Relaxed structures from a DFT study of a Si dangling bond (backed by two O and one Si) near the interface of SiO2 on Si(001) (model 2)

They can include metastable forms and reference structures, such as a clean host or a free molecule. Learned potentials proposed many of the starting structures, and made any amorphous part.

A reaction's end (H9NO84Si167), relaxed in r2SCAN:
261
Lattice="12.1738 0 0 0 12.1738 0 0.0833 -0.0539 29.9199" pbc="T T T"
H 12.124 8.18 0.056
Si 9.068 6.948 0.207
Si 7.026 10.747 0.544
Si 4.104 5.246 0.664
O 7.851 7.934 0.658
Si 0.933 0.408 0.817
O 8.602 5.575 0.927
H 3.526 1.231 1.116
Si 10.06 3.007 1.093
O 3.858 6.798 1.053
Si 11.165 7.754 1.09
O 2.043 11.421 1.139
Si 4.911 1.76 1.22
Si 0.022 4.095 1.221
Si 10.908 11.643 1.259
Si 7.315 8.839 1.939
O 2.985 9.099 1.881
Si 6.146 0.053 2.214
Si 8.733 4.59 2.231
Si 1.133 2.333 2.298
Si 4.736 3.759 2.368
Si 3.538 7.649 2.41
Si 9.92 1.149 2.483
Si 12.054 6.067 2.462
Si 10.992 9.653 2.464
Si 2.512 10.563 2.451
Si 6.737 4.272 3.533
Si 5.586 7.998 3.503
Si 7.928 0.66 3.636
Si 9.031 9.186 3.619
Si 4.351 11.495 3.614
Si 2.957 3.004 3.679
Si 1.795 6.675 3.702
Si 10.273 5.458 3.819
Si 0.636 10.221 3.826
Si 11.646 1.811 3.875
Si 6.128 6.125 4.895
Si 3.677 1.163 4.974
Si 7.307 2.477 4.989
Si 2.391 4.838 5.049
Si 9.638 7.349 5.043
Si 4.938 9.712 5.013
Si 8.49 10.991 5.016
Si 0.048 12.105 5.128
Si 10.971 3.655 5.156
Si 1.221 8.429 5.166
Si 5.487 1.828 6.349
Si 4.291 5.478 6.307
Si 1.894 0.562 6.416
Si 9.111 3.033 6.424
Si 7.855 6.702 6.403
Si 11.5 7.886 6.431
Si 3.103 9.092 6.401
Si 6.703 10.358 6.403
Si 10.334 11.538 6.402
Si 0.617 4.269 6.484
Si 6.096 0.01 7.737
Si 4.882 3.658 7.715
Si 3.68 7.27 7.744
Si 9.738 1.192 7.76
Si 1.25 2.397 7.769
Si 8.501 4.872 7.763
Si 12.142 6.088 7.816
Si 7.279 8.53 7.767
Si 10.937 9.727 7.779
Si 2.484 10.919 7.773
Si 7.921 0.583 9.11
Si 11.584 1.777 9.116
Si 3.068 3.037 9.113
Si 6.689 4.248 9.123
Si 1.833 6.713 9.119
Si 5.465 7.916 9.131
Si 9.108 9.119 9.124
Si 0.621 10.332 9.112
Si 4.293 11.571 9.119
Si 10.319 5.46 9.153
Si 3.669 1.203 10.491
Si 7.29 2.389 10.464
Si 10.945 3.598 10.461
Si 2.442 4.873 10.454
Si 6.101 6.098 10.474
Si 9.727 7.316 10.489
Si 1.226 8.535 10.504
Si 4.872 9.757 10.49
Si 8.527 10.945 10.49
Si 12.195 12.133 10.508
Si 9.119 2.959 11.812
Si 0.602 4.248 11.786
Si 4.275 5.481 11.813
Si 6.697 10.368 11.842
Si 1.86 0.566 11.872
Si 5.486 1.791 11.866
Si 7.912 6.729 11.85
Si 11.546 7.938 11.851
Si 3.044 9.186 11.864
Si 10.365 11.503 11.869
Si 1.249 2.44 13.137
Si 8.502 4.824 13.09
Si 12.125 6.07 13.127
Si 3.691 7.334 13.135
Si 9.713 1.135 13.209
Si 4.903 3.657 13.173
Si 7.354 8.6 13.219
Si 10.981 9.72 13.322
Si 2.431 10.945 13.346
Si 6.036 12.127 13.263
Si 1.806 6.737 14.372
Si 11.6 1.794 14.45
Si 3.081 3.038 14.498
Si 6.742 4.265 14.525
Si 10.273 5.428 14.46
Si 5.519 7.958 14.507
Si 7.874 0.517 14.598
Si 9.138 9.166 14.705
Si 4.267 11.5 14.747
Si 0.6 10.346 14.764
Si 2.542 4.982 15.688
Si 7.4 2.443 15.85
Si 10.972 3.602 15.774
Si 6.355 6.201 15.81
Si 9.405 7.112 15.869
Si 12.147 0.142 16.019
Si 3.666 1.282 15.958
Si 1.165 8.347 15.965
Si 4.863 9.57 16.11
Si 8.485 10.984 16.159
O 7.871 6.647 16.428
Si 0.608 4.487 16.948
Si 4.226 6.03 17.025
Si 11.491 7.292 17.12
Si 5.565 1.982 17.194
Si 9.352 2.607 17.182
Si 10.099 0.278 17.255
Si 1.794 0.908 17.341
Si 3.217 8.223 17.285
Si 6.751 9.939 17.54
O 12.123 5.857 17.603
O 5.314 3.324 18.081
O 6.022 0.836 18.243
H 2.162 11.954 18.235
Si 1.455 2.998 18.504
O 11.351 8.117 18.505
O 9.14 3.387 18.639
Si 4.266 4.396 18.693
O 3.015 8.531 18.893
O 2.886 3.601 19.028
Si 6.024 11.594 19.011
O 9.893 10.175 19.191
O 8.858 7.842 19.369
Si 7.301 8.375 19.354
Si 10.484 11.663 19.416
O 6.294 7.088 19.512
Si 10.251 8.652 19.541
O 4.531 11.368 19.619
O 0.471 2.921 19.791
O 12.057 11.684 19.869
O 4.866 4.931 20.095
Si 8.902 3.213 20.236
O 7.063 11.697 20.257
O 7.889 1.982 20.479
Si 2.962 8.328 20.501
H 7.05 9.231 20.525
O 9.646 0.077 20.678
Si 5.394 6.35 20.657
O 2.329 0.031 20.807
O 1.473 7.881 20.949
Si 8.11 0.476 21.022
O 10.309 2.885 20.959
O 8.242 4.498 20.978
O 4.101 7.277 20.995
O 11.024 8.678 20.953
Si 3.657 11.274 20.971
Si 11.893 2.748 21.201
O 3.24 9.741 21.22
Si 0.753 12.104 21.183
Si 12.221 7.904 21.711
O 0.167 1.31 21.783
O 11.709 6.374 21.8
O 6.284 5.956 21.96
O 4.558 11.73 22.226
O 0.126 3.85 22.294
Si 7.331 4.762 22.306
O 0.655 10.978 22.312
H 7.912 0.372 22.471
N 8.575 8.173 22.564
O 6.596 3.374 22.74
H 9.206 7.399 22.733
H 9.087 9.016 22.793
Si 12.007 5.286 22.945
H 7.823 8.092 23.237
O 0.128 8.617 23.176
O 8.23 5.192 23.594
Si 12.225 10.191 23.566
O 1.143 5.79 23.722
Si 4.591 0.004 23.772
O 4.957 1.569 23.78
O 10.701 10.713 23.791
O 10.796 5.306 24
Si 6.12 2.628 24.098
O 3.133 11.899 24.417
Si 9.422 4.771 24.615
O 5.701 11.387 24.627
O 9.564 3.16 24.726
O 7.338 1.838 24.837
O 8.201 10.644 24.775
O 0.955 10.478 24.887
O 3.238 5.199 25.003
O 5.598 6.362 24.96
O 6.327 8.874 24.962
Si 9.727 11.086 25.032
O 5.513 3.751 25.078
O 9.679 0.527 25.231
Si 1.655 5.398 25.188
Si 8.844 1.904 25.442
Si 6.722 10.392 25.357
Si 4.746 5.093 25.494
Si 2.381 10.967 25.495
O 0.969 3.975 25.606
Si 6.043 7.598 25.899
O 3.31 9.7 25.887
O 9.202 5.444 26.075
O 1.297 6.616 26.2
O 10.3 10.168 26.229
O 2.914 2.461 26.548
O 7.381 7.237 26.728
O 0.451 1.551 26.813
Si 1.376 2.907 26.764
O 4.859 7.912 26.95
O 2.15 11.75 26.887
O 8.781 2.226 27.022
O 6.668 10.534 26.986
O 4.73 5.157 27.111
H 3.62 2.635 27.18
Si 8.28 6.013 27.278
Si 3.727 8.999 27.297
O 12.018 8.495 27.493
Si 1.094 7.426 27.591
Si 11.127 9.867 27.575
Si 0.9 0.228 27.671
O 7.305 4.804 27.762
O 12.003 11.205 27.849
O 2.423 8.296 27.941
O 5.427 2.914 28.078
O 1.139 3.687 28.143
Si 5.768 4.505 28.15
O 5.505 0.294 28.265
O 4.41 10.061 28.325
Si 5.83 10.868 28.365
O 9.279 0.145 28.494
Si 8.878 1.716 28.536
O 9.156 6.583 28.52
O 0.916 6.273 28.733
O 10.004 9.78 28.765
Si 5.863 1.674 29.043
O 1.269 0.742 29.165
O 7.457 1.823 29.293
Si 1.308 4.781 29.299
O 9.881 2.642 29.401
O 5.488 5.126 29.607
Si 9.391 11.089 29.586
O 2.881 4.715 29.747

A reaction's end (H9NO84Si167), relaxed in r2SCAN:
261
Lattice="12.1738 0 0 0 12.1738 0 0.0833 -0.0539 29.9199" pbc="T T T"
H 12.123 8.183 0.058
Si 9.07 6.95 0.212
Si 7.025 10.744 0.541
Si 4.107 5.248 0.668
O 7.852 7.933 0.663
Si 0.932 0.406 0.819
O 8.606 5.575 0.932
H 3.52 1.229 1.127
Si 10.061 3.009 1.092
O 3.869 6.8 1.057
Si 11.166 7.755 1.093
O 2.044 11.421 1.141
Si 4.906 1.756 1.222
Si 0.024 4.095 1.218
Si 10.907 11.641 1.26
Si 7.316 8.84 1.942
O 2.988 9.099 1.884
Si 6.146 0.052 2.213
Si 8.736 4.59 2.235
Si 1.135 2.334 2.297
Si 4.738 3.758 2.37
Si 3.543 7.65 2.414
Si 9.922 1.149 2.482
Si 12.057 6.066 2.463
Si 10.994 9.654 2.467
Si 2.514 10.563 2.454
Si 6.74 4.27 3.535
Si 5.59 7.998 3.508
Si 7.93 0.659 3.635
Si 9.033 9.185 3.622
Si 4.354 11.494 3.615
Si 2.958 3.003 3.681
Si 1.799 6.674 3.704
Si 10.277 5.456 3.823
Si 0.638 10.221 3.829
Si 11.649 1.811 3.875
Si 6.133 6.124 4.898
Si 3.681 1.162 4.976
Si 7.312 2.475 4.991
Si 9.642 7.347 5.046
Si 4.941 9.712 5.017
Si 8.494 10.991 5.017
Si 2.395 4.837 5.053
Si 0.053 12.105 5.13
Si 10.977 3.653 5.159
Si 1.226 8.428 5.169
Si 4.296 5.477 6.31
Si 1.9 0.56 6.419
Si 5.491 1.827 6.351
Si 9.117 3.029 6.426
Si 7.86 6.699 6.406
Si 11.505 7.884 6.434
Si 3.107 9.091 6.405
Si 6.708 10.357 6.405
Si 10.339 11.536 6.402
Si 0.622 4.268 6.488
Si 6.101 0.009 7.74
Si 4.889 3.656 7.718
Si 3.686 7.269 7.748
Si 9.744 1.187 7.763
Si 1.258 2.396 7.773
Si 8.507 4.868 7.765
Si 12.147 6.086 7.821
Si 7.285 8.528 7.769
Si 10.944 9.726 7.782
Si 2.49 10.917 7.776
Si 7.925 0.58 9.114
Si 11.592 1.769 9.117
Si 3.077 3.035 9.118
Si 6.697 4.244 9.127
Si 1.839 6.711 9.123
Si 5.472 7.914 9.135
Si 9.114 9.119 9.125
Si 0.629 10.328 9.116
Si 4.3 11.568 9.124
Si 10.324 5.457 9.157
Si 3.679 1.201 10.495
Si 7.295 2.384 10.472
Si 10.951 3.588 10.46
Si 2.452 4.872 10.459
Si 6.112 6.095 10.476
Si 9.732 7.317 10.49
Si 1.235 8.532 10.509
Si 4.88 9.754 10.496
Si 8.532 10.943 10.494
Si 0.033 12.128 10.515
Si 9.127 2.955 11.816
Si 0.609 4.234 11.78
Si 4.289 5.478 11.816
Si 1.875 0.558 11.879
Si 5.492 1.784 11.877
Si 7.918 6.735 11.855
Si 11.552 7.935 11.852
Si 3.056 9.18 11.87
Si 6.704 10.365 11.852
Si 10.37 11.503 11.871
Si 1.261 2.432 13.141
Si 8.516 4.827 13.084
Si 12.127 6.054 13.112
Si 3.712 7.331 13.142
Si 9.721 1.132 13.218
Si 4.91 3.654 13.18
Si 7.357 8.601 13.235
Si 10.982 9.719 13.319
Si 6.044 12.12 13.279
Si 2.453 10.939 13.357
Si 1.817 6.704 14.342
Si 11.611 1.794 14.455
Si 3.09 3.025 14.508
Si 6.756 4.274 14.514
Si 10.282 5.428 14.463
Si 5.526 7.964 14.539
Si 7.883 0.512 14.611
Si 9.145 9.168 14.715
Si 0.606 10.348 14.749
Si 4.289 11.48 14.779
Si 2.543 4.968 15.696
Si 7.419 2.461 15.836
Si 10.986 3.606 15.778
Si 6.369 6.195 15.818
Si 9.418 7.112 15.877
Si 1.167 8.327 15.896
Si 12.159 0.139 16.02
Si 3.682 1.27 15.972
Si 4.884 9.555 16.185
Si 8.493 10.979 16.182
O 7.883 6.647 16.434
Si 0.608 4.499 16.971
Si 4.235 6.006 17.028
Si 11.52 7.31 17.1
Si 5.595 1.99 17.179
Si 9.364 2.619 17.183
Si 10.111 0.276 17.253
Si 1.8 0.907 17.345
Si 3.16 8.171 17.258
O 12.133 5.878 17.623
Si 6.8 9.943 17.635
O 5.315 3.299 18.103
O 6.148 0.841 18.182
H 2.147 11.953 18.246
O 11.428 8.222 18.439
Si 1.452 2.989 18.516
O 9.158 3.425 18.629
Si 4.267 4.375 18.706
O 2.737 8.379 18.838
O 2.883 3.591 19.042
H 4.861 9.135 19.043
Si 6.035 11.658 19.038
O 9.856 10.166 19.24
O 8.96 7.751 19.263
Si 7.395 8.275 19.389
Si 10.47 11.656 19.414
O 6.405 6.959 19.467
Si 10.298 8.642 19.498
O 4.514 11.578 19.612
H 5.164 9.14 19.719
O 0.475 2.881 19.808
O 12.037 11.66 19.878
O 4.87 4.901 20.112
Si 8.911 3.276 20.226
O 7.036 11.782 20.323
O 7.884 2.055 20.466
Si 2.904 8.295 20.45
O 9.633 0.127 20.648
Si 5.413 6.337 20.611
O 2.293 0.073 20.823
O 4.114 7.286 20.884
O 11.017 8.624 20.935
N 7.145 9.009 20.91
Si 3.621 11.312 20.932
Si 8.123 0.568 21.034
O 10.306 2.934 20.963
O 8.246 4.555 20.973
O 3.2 9.764 21.041
O 1.479 7.845 21.062
H 7.335 9.978 21.097
Si 11.884 2.739 21.214
Si 0.721 12.095 21.195
H 7.165 8.443 21.746
O 0.1 1.284 21.799
O 11.679 6.344 21.823
Si 12.192 7.873 21.751
O 6.291 6.002 21.951
O 4.508 11.653 22.233
O 0.147 3.827 22.307
Si 7.341 4.806 22.311
O 0.657 10.947 22.306
H 7.964 0.474 22.488
O 6.614 3.416 22.752
Si 12.009 5.26 22.961
O 12.233 8.61 23.206
O 8.252 5.25 23.582
Si 12.207 10.191 23.573
O 4.972 1.554 23.696
O 1.149 5.787 23.718
Si 4.579 -0.007 23.756
O 10.704 10.761 23.792
O 10.824 5.26 24.041
Si 6.104 2.628 24.077
O 3.129 11.93 24.436
Si 9.415 4.784 24.619
O 5.695 11.383 24.611
O 9.506 3.168 24.725
O 8.194 10.636 24.749
O 7.3 1.832 24.842
O 6.325 8.866 24.943
O 0.957 10.477 24.881
O 3.238 5.242 25.016
O 5.63 6.334 24.962
Si 9.712 11.095 25.026
O 5.455 3.722 25.062
O 9.643 0.534 25.244
Si 1.652 5.408 25.19
Si 6.717 10.384 25.338
Si 8.805 1.908 25.45
Si 4.743 5.088 25.496
Si 2.377 10.975 25.495
O 0.986 3.976 25.605
Si 6.05 7.592 25.884
O 3.314 9.709 25.874
O 9.197 5.458 26.078
O 1.269 6.623 26.196
O 10.286 10.171 26.221
O 2.921 2.451 26.555
O 7.378 7.252 26.739
O 0.455 1.557 26.814
Si 1.386 2.909 26.765
O 4.846 7.899 26.918
O 2.141 11.742 26.895
O 8.748 2.232 27.029
O 6.667 10.533 26.969
O 4.732 5.145 27.113
H 3.632 2.643 27.176
Si 8.277 6.025 27.282
Si 3.727 8.995 27.278
O 12.01 8.505 27.494
Si 1.085 7.434 27.587
Si 11.114 9.874 27.567
Si 0.892 0.23 27.672
O 7.306 4.811 27.764
O 11.985 11.216 27.841
O 2.419 8.3 27.924
O 5.436 2.909 28.08
O 1.15 3.693 28.143
Si 5.772 4.502 28.154
O 5.509 0.288 28.263
O 4.419 10.048 28.311
Si 5.834 10.861 28.352
O 9.277 0.151 28.497
Si 8.868 1.719 28.542
O 9.157 6.588 28.525
O 0.917 6.28 28.732
O 9.995 9.784 28.761
Si 5.861 1.667 29.047
O 1.262 0.74 29.168
O 7.453 1.816 29.313
Si 1.31 4.789 29.298
O 9.874 2.648 29.4
O 5.49 5.122 29.61
Si 9.387 11.092 29.586
O 2.881 4.724 29.753

A reaction's end (H9NO84Si167), relaxed in HSE06:
261
Lattice="12.1738 0 0 0 12.1738 0 0.0833 -0.0539 29.9199" pbc="T T T"
H 12.099 8.159 0.072
Si 9.049 6.938 0.233
Si 7.029 10.742 0.562
Si 4.106 5.25 0.686
O 7.838 7.923 0.69
Si 0.934 0.403 0.841
O 8.596 5.568 0.959
Si 10.053 3.005 1.118
O 3.892 6.8 1.087
Si 11.146 7.744 1.114
H 3.527 1.225 1.173
Si 0.012 4.093 1.242
O 2.046 11.426 1.17
Si 4.915 1.753 1.252
Si 10.913 11.636 1.289
O 2.989 9.098 1.905
Si 7.313 8.839 1.963
Si 6.154 0.047 2.234
Si 1.131 2.334 2.31
Si 8.735 4.587 2.261
Si 4.743 3.758 2.384
Si 3.545 7.652 2.434
Si 9.924 1.145 2.504
Si 12.047 6.064 2.484
Si 10.993 9.646 2.486
Si 2.516 10.56 2.473
Si 5.589 8.004 3.527
Si 6.739 4.269 3.554
Si 9.031 9.186 3.636
Si 4.357 11.493 3.628
Si 7.933 0.658 3.654
Si 2.958 3.003 3.687
Si 1.795 6.674 3.713
Si 10.273 5.456 3.842
Si 0.638 10.216 3.841
Si 11.651 1.812 3.889
Si 6.132 6.126 4.907
Si 3.681 1.162 4.98
Si 7.31 2.475 5.003
Si 4.942 9.715 5.032
Si 8.494 10.991 5.03
Si 2.393 4.836 5.056
Si 9.638 7.35 5.057
Si 0.051 12.103 5.136
Si 10.975 3.653 5.17
Si 1.224 8.425 5.179
Si 4.292 5.477 6.311
Si 1.898 0.561 6.419
Si 5.488 1.827 6.356
Si 9.114 3.031 6.432
Si 7.857 6.702 6.413
Si 11.502 7.885 6.438
Si 3.105 9.091 6.41
Si 6.708 10.359 6.414
Si 10.339 11.536 6.409
Si 0.621 4.269 6.491
Si 6.098 0.011 7.741
Si 4.885 3.658 7.716
Si 3.683 7.268 7.746
Si 9.742 1.19 7.762
Si 1.255 2.396 7.769
Si 8.504 4.871 7.766
Si 12.145 6.088 7.819
Si 7.281 8.529 7.772
Si 10.941 9.726 7.783
Si 2.486 10.918 7.774
Si 7.925 0.582 9.108
Si 11.589 1.775 9.112
Si 3.071 3.036 9.111
Si 6.691 4.247 9.122
Si 1.836 6.713 9.118
Si 5.466 7.915 9.13
Si 9.111 9.118 9.123
Si 0.625 10.331 9.11
Si 4.295 11.571 9.117
Si 10.322 5.459 9.152
Si 2.446 4.872 10.447
Si 3.672 1.203 10.485
Si 7.292 2.387 10.457
Si 10.948 3.596 10.454
Si 6.104 6.097 10.468
Si 9.73 7.315 10.485
Si 1.229 8.534 10.499
Si 4.873 9.756 10.483
Si 8.531 10.945 10.484
Si 12.199 12.132 10.502
Si 9.123 2.956 11.799
Si 0.605 4.248 11.773
Si 4.279 5.48 11.802
Si 7.914 6.729 11.842
Si 11.549 7.939 11.843
Si 6.699 10.369 11.829
Si 1.862 0.564 11.861
Si 5.489 1.788 11.856
Si 3.048 9.187 11.854
Si 10.369 11.501 11.859
Si 1.251 2.44 13.12
Si 8.505 4.819 13.072
Si 12.127 6.068 13.111
Si 3.696 7.335 13.12
Si 9.716 1.133 13.194
Si 4.909 3.656 13.157
Si 7.356 8.603 13.201
Si 10.986 9.722 13.31
Si 2.434 10.945 13.332
Si 6.037 12.125 13.251
Si 1.808 6.739 14.35
Si 11.602 1.792 14.429
Si 10.276 5.421 14.439
Si 3.085 3.038 14.473
Si 6.748 4.26 14.505
Si 5.522 7.962 14.487
Si 7.878 0.513 14.578
Si 9.138 9.169 14.683
Si 0.606 10.347 14.749
Si 4.268 11.499 14.731
Si 2.549 4.984 15.657
Si 7.403 2.435 15.829
Si 10.975 3.596 15.753
Si 6.364 6.202 15.778
Si 9.407 7.111 15.834
Si 3.665 1.285 15.933
Si 1.169 8.344 15.944
Si 12.155 0.147 15.995
Si 4.865 9.568 16.091
Si 8.487 10.983 16.138
O 7.877 6.648 16.393
Si 0.615 4.49 16.913
Si 4.235 6.034 16.983
Si 11.49 7.289 17.086
Si 10.107 0.275 17.221
Si 5.563 1.983 17.168
Si 9.354 2.599 17.158
Si 1.794 0.928 17.32
Si 3.219 8.214 17.259
Si 6.749 9.95 17.518
O 12.118 5.854 17.555
O 5.322 3.337 18.033
O 5.997 0.841 18.227
H 2.165 11.983 18.221
Si 1.468 3.021 18.479
O 11.347 8.094 18.477
O 9.133 3.365 18.618
Si 4.282 4.409 18.653
O 3.01 8.492 18.87
O 2.904 3.618 18.985
Si 6.022 11.603 18.996
O 9.943 10.176 19.149
Si 7.304 8.398 19.338
O 8.858 7.867 19.352
Si 10.507 11.668 19.384
O 6.3 7.114 19.505
Si 10.265 8.65 19.515
O 4.542 11.367 19.625
O 0.502 2.971 19.779
O 12.073 11.715 19.847
O 4.884 4.943 20.051
Si 8.916 3.207 20.218
O 7.073 11.707 20.227
O 7.91 1.98 20.487
Si 2.962 8.307 20.479
H 7.053 9.266 20.497
O 9.656 0.07 20.638
Si 5.406 6.353 20.635
O 2.34 0.019 20.804
O 10.334 2.891 20.917
O 1.478 7.863 20.939
O 11.035 8.665 20.925
Si 8.127 0.466 21.002
O 8.258 4.487 20.968
O 4.106 7.267 20.979
Si 3.661 11.258 20.967
Si 11.915 2.778 21.177
O 3.236 9.724 21.185
Si 0.761 12.125 21.166
Si 12.228 7.908 21.702
O 0.2 1.343 21.751
O 11.707 6.388 21.827
O 6.296 5.943 21.932
O 4.547 11.688 22.239
O 0.117 3.869 22.288
Si 7.343 4.753 22.291
O 0.625 11.016 22.304
H 7.939 0.337 22.449
N 8.511 8.246 22.539
O 6.606 3.374 22.736
H 9.099 7.441 22.708
H 9.056 9.059 22.79
Si 12 5.293 22.961
H 7.743 8.193 23.195
O 0.137 8.646 23.152
O 8.242 5.188 23.577
Si 12.224 10.213 23.558
O 1.135 5.784 23.745
Si 4.603 -0.012 23.774
O 4.982 1.549 23.751
O 10.7 10.715 23.812
O 10.795 5.3 24.02
Si 6.118 2.628 24.087
O 3.154 11.907 24.442
Si 9.413 4.779 24.625
O 5.714 11.374 24.627
O 7.333 1.86 24.849
O 9.554 3.171 24.76
O 8.206 10.637 24.813
O 0.968 10.495 24.866
O 5.473 3.745 25.046
O 3.224 5.223 25.031
O 5.596 6.357 24.97
O 6.333 8.867 24.99
Si 9.728 11.093 25.052
O 9.666 0.534 25.232
Si 1.642 5.404 25.213
Si 6.723 10.386 25.38
Si 8.836 1.91 25.46
Si 4.736 5.09 25.494
Si 2.38 10.979 25.503
O 0.966 3.982 25.641
Si 6.03 7.59 25.916
O 3.294 9.71 25.913
O 9.174 5.462 26.076
O 1.271 6.621 26.218
O 10.311 10.189 26.252
O 2.902 2.455 26.561
Si 1.373 2.912 26.793
O 7.351 7.226 26.766
O 0.441 1.563 26.857
O 4.831 7.903 26.947
O 2.13 11.763 26.889
O 8.775 2.207 27.042
O 6.652 10.54 27.004
O 4.74 5.136 27.109
H 3.612 2.618 27.188
Si 8.262 6.007 27.298
Si 3.714 8.995 27.311
O 12.012 8.504 27.518
Si 1.08 7.428 27.608
Si 11.126 9.876 27.599
Si 0.895 0.232 27.696
O 7.299 4.788 27.778
O 12.005 11.208 27.879
O 2.412 8.292 27.953
O 5.414 2.9 28.102
O 1.162 3.692 28.174
Si 5.762 4.489 28.16
O 5.479 0.279 28.302
O 4.412 10.038 28.346
Si 5.82 10.858 28.388
O 9.286 0.151 28.536
O 9.133 6.571 28.546
Si 8.868 1.713 28.561
O 0.904 6.276 28.748
O 10.004 9.788 28.785
Si 5.848 1.661 29.066
O 1.271 0.731 29.191
O 7.441 1.802 29.303
Si 1.3 4.791 29.325
O 9.852 2.649 29.431
O 5.471 5.115 29.609
Si 9.394 11.09 29.615
O 2.861 4.742 29.802
